Compound, Space group, System, Method, Remark, Result
dissociative ionization of gas-phase SnF2(OH) by electron impact to give SnF(OH)⁺ + F + 2e⁻, -, -, ωB97M-V//ωB97X-D3(BJ), not checked against measurements, thermodynamic threshold energy at 0 K 12.91 eV
the reaction Ti(HBr)(NH2)Br2* → Ti(NH2)Br2* + HBr* on N/Ti-terminated TiN(100), -, -, harmonic transition-state theory on rev-vdW-DF2, "this method missed its lab check on barriers; freeing the products takes more than this barrier; only an estimate, as no saddle converged; a reactant or product has no intact minimum", log10 of the forward rate constant in s⁻¹ at 200 °C 10.5; log10 of the forward rate constant in s⁻¹ at 300 °C 10.9; log10 of the forward rate constant in s⁻¹ at 400 °C 11.3
diamond cubic Si, No. 227, "Pt_i, charge +1, spin 1/2, about C2h symmetry, nucleus: Si with 4 Si at 2.34 to 2.36 Å, 2.34 Å from the atom with the most spin, mean of 2 alike", DFT-HSE06, probably depends on the cell's size, ∫(ρ↑ − ρ↓) dV over the atom's Voronoi cell 0.005 electrons; p-orbital spin population in the atom's PAW sphere 0.001 electrons; atomic d spin population ρd (PAW sphere) 0.001 electrons
"InGaZnO4 (amorphous, low density, 4.75 g/cm³)", -, "O atom (bonded to 1 Ga and 2 Zn; 3.12 Å from the defect) at an O vacancy holding one H (charge +1; as H on metal; the missing O was bonded to 1 In, 1 Ga and 1 Zn; nearest metals Zn at 1.8 Å, Ga at 2.2 Å, In at 2.2 Å, Ga at 3.2 Å and Zn at 3.7 Å)", HSE06 on r2SCAN geometries, such values missed their lab check; a learned potential made the glass, ¹⁷O quadrupolar coupling constant C_Q 6.00 MHz
gas-phase reaction P(OH)3 → P(OH)2 + OH, -, -, ωB97M-V//PBE0-D3(BJ), not checked against measurements, bond strength as the dissociation enthalpy at T = 298 K 443.2 kJ/mol; Gibbs free energy of reaction at 298 K and 1 bar 394 kJ/mol; Gibbs free energy of reaction at 500 K and 1 bar 360 kJ/mol; Gibbs free energy of reaction at 700 K and 1 bar 327 kJ/mol
wurtzite AlN, No. 186, "O_i, lowest-energy structure taken separately for each charge", DFT-HSE06, not checked against measurements, "relaxation volume of the defect with charge -2, electron chemical potential at the VBM 10.7 Å³; relaxation volume ΔV_rel of the -2 charge state, Fermi energy at the conduction band edge -3.3 Å³; strain derivative of the defect formation energy, dE_f/dε, for biaxial tension in the (001) plane, q = -2, EF at the VBM -398 meV/%; strain derivative of the defect formation energy under uniaxial tension along [100], charge state -2, Fermi level at the VBM -141 meV/%"
bare wurtzite ZnO(10-10), -, "ordered monolayer of the thiol C4H10S (R-SH → RS* + H*, R = butyl, H* on a surface anion), 3.98 molecules per square nanometre, with 2 in the computational cell", BEEF-vdW on rev-vdW-DF2 geometries, not checked against measurements, "ΔE_rxn per molecule (vs uncoated surface + gas, negative if favourable) -1.85 eV"
H-terminated Ge(001)-(2×1) except at the reaction site, -, "reaction SiHCl3(g) → SiHCl2* + Cl* (dissociative adsorption; SiHCl2 goes to the Ge atom and Cl to the Si atom) at the two atoms of one dimer (bare Ge and bare Si), 2.56 nm² supercell", HSE06-D3(BJ)//r2SCAN+rVV10 with a ωB97M-V cluster correction, not checked against measurements, precursor-state adsorption energy before reaction (negative = bound) -0.60 eV; product energy referenced to the separated reactants -2.27 eV
clean (0001) surface of cobalt, -, "tetrakis(dimethylamido)hafnium adsorbed on a full inhibitor layer of ethanol (bound by EtOH → C2H5O* + ½ H2; 5.4 per nm²), less one molecule per cell,, surface cell area 1.47 nm²", transition-state theory on optB88-vdW//r2SCAN+rVV10, not checked against measurements; the reference layer relaxed to a lower form; with estimated vibrations, common logarithm of k_des in s⁻¹ for the molecularly adsorbed species leaving intact at 150 °C 10.5; common logarithm of k_des in s⁻¹ for the molecularly adsorbed species leaving intact at 250 °C 12.2
WC, P-6m2, "Cu on W's site, rich limits set by the pure elements or spontaneous vacancies, ignoring other compounds", PBEsol on r2SCAN geometries, not checked against measurements, dissolution energy of Cu from bulk Cu (W-rich) 4.66 eV; dissolution energy of Cu from bulk Cu (C-rich) 4.17 eV
As_2O≡Ga• near Al2O3 on cation-terminated In0.5Ga0.5As(001), -, "0.5 Å into the In0.5Ga0.5As from interface 2, the lower cation-terminated (001) face of In0.5Ga0.5As against Al2O3, total charge 0, reaction: Ga-H + H′2 → Ga-H′ + HH′", HISS, one path at one site in one model; the reactants have a lower arrangement; not checked against measurements, ETS − EIS 0.24 eV; EFS − EIS -0.65 eV
adsorbate-free (111) surface of CoSi2 with Si/Co/Si as its top three atomic layers, -, "surface Si atom (bonded to 3 Co and Si, and to N of the adsorbate; level with the adsorbate-free surface's top heavy atom) beside intact adsorbed Sn(NMe2)4, surface coverage 0.91 nm⁻²", RPBE ΔSCF on r2SCAN+rVV10 geometries, "its lab check passed, but had no case like this; partly dissociated, with a bond stretched by over 18%; at best metastable, as a reacted form is lower", "Si 2p3/2 BE (vs. EF, one-point calibration to experiment) 99.44 eV; Si 2p3/2 CLS relative to the substrate component -0.06 eV"
gas-phase oxidative addition Ru(chd)(CO)2 + SiH4 → RuH(SiH3)(chd)(CO)2, -, "chd: 1,3-cyclohexadiene", PBE0-D3(BJ)//ωB97X-D3(BJ), the same calculation in ωB97M-V missed its lab check on transition metals' reaction enthalpies; the bond is only partly broken in the product, enthalpy of reaction at 298 K -110.9 kJ/mol
zero-bias junction of w-Al0.75Sc0.25N(0001) with Ta-terminated TaC(111) on both sides, -, "8 cation layers thick, ordered alloy with minority cations in zigzag chains, rock-salt TaC strained to match the film, abrupt interfaces, single domain", TASK on r2SCAN+rVV10 geometries, the same calculation in r2SCAN+rVV10 missed its lab check; includes any change in the interface's bonding, ΔΦB for electrons (P away from electrode − P toward electrode) 1.00 eV
surface-bound MoCl4 on silicon-terminated tetragonal MoSi2(112), -, -, detailed balance with unit sticking on optB88-vdW//rev-vdW-DF2, the same calculation in rev-vdW-DF2 missed its lab check on binding energies, log10(kd/s⁻¹) for desorption at 200 °C -10.1; log10(kd/s⁻¹) for desorption at 300 °C -5.3; log10(kd/s⁻¹) for desorption at 400 °C -1.9
reaction H2O2 + GeHF2(GeH3) → H2O + GeHF2(OGeH3) in aqueous solution, -, "undissociated species, c = 1 mol/L, pure H2O as implicit solvent only", DLPNO-CCSD(T)/CBS//B3LYP-D4 plus ωB97M-V/SMD solvation, checked against only a few measurements, ΔG_rxn at 25 °C -376.0 kJ/mol
formation of the InClI⁺/I⁻ ion pair in electron collisions with free InClI2 molecules, -, -, ωB97M-V//ωB97X-D3(BJ), not checked against measurements, thermodynamic threshold energy at 0 K 7.31 eV
the gas-phase reaction PtMe2(tmeda) → PtMe2 + tmeda, -, tmeda: tetramethylethylenediamine, r2SCAN-D4//PBE0-D3(BJ), not checked against measurements, bond strength as the dissociation enthalpy at T = 298 K 202.2 kJ/mol
transfer of CH3CH(CH3)O from adsorbed Al(CH3CH(CH3)O)I to the Al-terminated Al3Ti(110) surface leaving adsorbed AlI, -, -, harmonic transition-state theory on rev-vdW-DF2, this method missed its lab check on barriers; the saddle has no imaginary mode on a rigid slab, log10 of the forward rate constant in s⁻¹ at 200 °C 4.2; log10 of the forward rate constant in s⁻¹ at 300 °C 5.7; log10 of the forward rate constant in s⁻¹ at 400 °C 6.7; log10 of the backward rate constant in site⁻¹ s⁻¹ at 300 °C and unit coverages 10.0
β-Si3N4, P63/m, "vacancy of N next to interstitial H, charge +1, spin 1/2, on the N site with 3 Si at a mean 1.73 Å, about Cs symmetry, nucleus: Si with 1 H at 1.54 Å and 3 N at 1.70 to 1.71 Å, 3.38 Å from the atom with the most spin", r2SCAN on HSE06 geometries, this charge is never the stable one, ∫(ρ↑ − ρ↓) dV over the atom's Voronoi cell 0.082 electrons
"lutetium-doped Hf0.5Zr0.5O2 in the polar Pca2_1 phase, Lu on 12.5% of cation sites with compensating V_O on 3.12% of O sites", -, "all stresses relaxed to zero, one SQS model Hf14Zr14Lu4O62, homogeneous (not domain-wall) switching with polar and spacer layers swapped", DFT-PBEsol, not checked against measurements, "barrier height for polarization switching 39.3 meV per formula unit; ΔE between final and initial polarization states, E_final − E_initial, with dopants kept on their original sites 36.4 meV per formula unit; spontaneous polarization Ps (half the switched charge along c) 41.8 μC cm⁻²"
single interstitial Ru atom in a-LaAlO3, -, "ensemble mean over amorphous models, lowest-energy site in each", DD-PBE0 on r2SCAN geometries, not checked against measurements; a learned potential made the glass, charge-state transition level (+3/+4) referenced to the VBM 2.05 eV; charge-state transition level (+2/+3) referenced to the VBM 2.76 eV; charge-state transition level (+1/+2) referenced to the VBM 3.48 eV; charge-state transition level (0/+1) referenced to the VBM 4.28 eV; charge-state transition level (−1/0) referenced to the VBM 4.59 eV
RhAl, No. 221, "shear displacement by [001] across the (110) plane, 3% compressive strain normal to the plane, including the work done against the constant normal stress", LDA on r2SCAN geometries, not checked against measurements, unstable stacking fault energy γ_usf with relaxation only normal to the slip plane 1932 mJ/m²
α-cristobalite SiO2(101) with 2.4 OSiMe3 and 2.4 OH per nm², -, "surface Si atom (bonded to O and 2 C, and to O of the adsorbate; 1.2 Å below the adsorbate-free surface's top heavy atom) beside reacted O2 (turned into CH3O2 (with CH3 from the slab, on Si)), coverage 0.61 per nm²", r2SCAN ΔSCF on r2SCAN+rVV10 geometries, "its lab check passed, but had no case like this; one of several forms of this termination; other products may be lower", "Si 2p3/2 binding energy (referenced to the vacuum level of the adsorbate-free surface, calibrated to one measured line) 106.64 eV; Si 2p3/2 CLS relative to the substrate component -1.20 eV; initial-state Si 2p3/2 chemical shift referenced to the substrate signal -1.04 eV; final-state component of the Si 2p3/2 CLS (referenced to the substrate line) -0.16 eV"